Computed values

isolated Ru adatom on a pseudomorphic Pd monolayer on Cu(100) | transition-state theory on r2SCAN+rVV10 (remark: not checked against measurements; the adatom is metastable, as it's lower once it enters or rearranges the surface; the adatom is partly embedded, or the surface buckles under it; probably depends on the cell's size; the added element's arrangement is assumed; the prefactor is assumed, and may be tenfold off) | rate per path of the adatom exchange mechanism with a surface-layer atom at 25 °C 1.0 s⁻¹ | rate per path of the adatom exchange mechanism with a surface-layer atom at 100 °C 340 s⁻¹ | rate per path of the adatom exchange mechanism with a surface-layer atom at 250 °C 250000 s⁻¹ | rate per path of the adatom exchange mechanism with a surface-layer atom at 400 °C 9.9e+06 s⁻¹